DFT-r2SCAN predicts that the (110) MgTiIrAl surface in No. 216 (8.8 Å film) has a surface energy per unit area of 1.89 J/m². DFT-PBEsol predicts that the (11-20) surface of RbHgTlCl6 in P312 (10.2 Å film) has a surface energy per unit area of 0.12 J/m². DFT-PBEsol gives the (101̄0) Co₂NiGa₃ surface in No. 164 (3.5 Å film) a surface energy per unit area of 1.91 J/m². DFT-r2SCAN gives the (100) Ag₂F₅ surface in No. 15 (13.5 Å film) a surface energy per unit area of 0.33 J/m².